{"compound": "SiO2(101) surface in the α-cristobalite phase with a silanol number of 4.9 OH/nm² (single silanols)", "system": "etch step (*NH)SiF3 + HF(g) + H2O(g) → *NH2 + H2O(g) + SiF4(g) (HF breaking the last Si-N back bond, with H2O as the proton's relay), computational cell spanning 1.63 nm² in the surface plane", "method": "rev-vdW-DF2//r²SCAN+rVV10", "remark": "not checked against measurements; the reference surface relaxed to a lower form", "combined adsorption energy E_ads of both molecules in the pre-reaction complex (negative if favourable) [eV]": -1.15, "ΔE (separated reactants → separated products) [eV]": -0.54, "final-state energy relative to the separated reactants (products still adsorbed) [eV]": -1.16}
{"compound": "β-Si3N4(0001) with 6.0 Si-H and 6.0 NH per nm²", "system": "etch step (*N)2(*NH)SiH + HF(g) + H2O(g) → (*N)(*NH)SiHF + *NH + H2O(g) (HF breaking the Si-N back bond (to *N), with H2O as the proton's relay), computational cell spanning 1.50 nm² in the surface plane", "method": "HSE06-D3(BJ)//r²SCAN+rVV10", "remark": "not checked against measurements", "combined adsorption energy E_ads of both molecules in the pre-reaction complex (negative if favourable) [eV]": -0.95, "ΔE (separated reactants → separated products) [eV]": 0.06, "reaction energy ΔE at the most favourable site found (isolated reactants to isolated products) [eV]": -0.34, "final-state energy relative to the separated reactants (products still adsorbed) [eV]": -0.22}
{"compound": "a-Si2N2O (1.7 NH2 nm⁻², 3.4 OH nm⁻², 3.4 NH nm⁻²)", "system": "etch step (*NH)2(*O)Si(OH) + H2O(g) + H2O(g) → (*NH)(*O)Si(OH)2 + *NH2 + H2O(g) (H2O breaking the Si-N back bond, with a second H2O as the proton's relay), Si site with initial bond lengths Si-O 1.62, 1.66 Å and Si-N 1.70, 1.73 Å, breaking the 1.73 Å bond, 1.18 nm² cell", "method": "r²SCAN+rVV10", "remark": "not checked against measurements; one patch of a glass that a learned potential made; one site of one small amorphous model; the surface is metastable, as it has a lower form", "combined adsorption energy E_ads of both molecules in the pre-reaction complex (negative if favourable) [eV]": -1.48, "reaction energy ΔE at the most favourable site found (isolated reactants to isolated products) [eV]": -1.04}
{"compound": "fluorine-terminated β-phase Ga2O3(010), terminal F 2.9 nm⁻², bridging F 8.7 nm⁻²", "system": "etch step *GaF2 + *O + HF(g) + H2O(g) → *GaF2-F + *O-H + H2O(g) (HF splitting its H-F bond over GaF2 and O, with H2O as the proton's relay), at a site with one Ga that starts bonded to F at 1.75, F at 1.99, O at 1.87, O at 1.87 and O at 2.05 Å, 1.37 nm² cell", "method": "r²SCAN+rVV10", "remark": "not checked against measurements; the surface is metastable, as it has a lower form", "combined adsorption energy E_ads of both molecules in the pre-reaction complex (negative if favourable) [eV]": -2.82, "ΔE (separated reactants → separated products) [eV]": -0.60}
{"compound": "Ge(100)-(2×1) fully covered by OH–Ge–Ge–H dimers, all oriented the same way within the row", "system": "etch step (*Ge)2(*GeH)Ge(OH) + HF(g) + HF(g) → (*Ge)2GeF(OH) + *GeH2 + HF(g) (HF breaking the Ge-Ge dimer bond, with a second HF as the proton's relay), reactive Ge, pre-reaction bond lengths O 1.80, Ge 2.44, Ge 2.45, Ge 2.51 Å, 2.51 Å bond broken, 1.28 nm² supercell", "method": "HSE06-D3(BJ)//r²SCAN+rVV10", "remark": "not checked against measurements", "combined adsorption energy E_ads of both molecules in the pre-reaction complex (negative if favourable) [eV]": -1.55, "ΔE (separated reactants → separated products) [eV]": -0.38, "final-state energy relative to the separated reactants (products still adsorbed) [eV]": -0.73, "E_des of the gaseous product [eV]": 0.35}
{"compound": "hydroxylated monoclinic HfO2(001) with a bridging OH coverage of 7.6 per nm²", "system": "etch step *Hf + *OH + HF(g) + NH3(g) → *Hf-F + H2O(g) + NH3(g) (HF turning OH into H2O, with NH3 as the proton's relay), simulation cell with a 1.06 nm² cross-section parallel to the surface", "method": "HSE06-D3(BJ)//r²SCAN+rVV10", "remark": "not checked against measurements", "combined adsorption energy of the two reactant molecules before reaction (negative = exothermic) [eV]": -1.26, "ΔE_rxn (separated reactants → separated products) [eV]": 0.48, "ΔE_rxn (separated reactants → separated products, most favourable site found) [eV]": -0.40}